Computed values

formula & space group & theory & absorption of a small sphere in water (400 to 700 nm) [μm²/μm³] & absorption of a small sphere in water (700 to 1350 nm) [μm²/μm³] \\
\hline
Ba$_{2}$Zn$_{7}$In intermetallic & P$\bar{4}$m2, #115 & r2SCAN & 21 & 5.1 \\
Pa$_{2}$MgIr$_{2}$ intermetallic & P4/mbm, #127 & r2SCAN & 12 & 4.4 \\
Nb$_{8}$C$_{3}$N$_{2}$ & C2/m, #12 & r2SCAN & 12 & 4.7 \\
NbWMn4 & F-43m, #216 & r2SCAN & 10 & 3.4 \\
NbPd2Pt3 & P21/m & r2SCAN & 8.4 & 3.1 \\
CuTaS2 & P63mc & r2SCAN & 11 & 0.97 \\
LaMg$_{3}$Ag$_{4}$ intermetallic & R$\bar{3}$m, #166 & r2SCAN & 21 & 4.1 \\
LaTiB$_{4}$ (lanthanum titanium boride) & P6/mmm, #191 & r2SCAN & 14 & 5.0 \\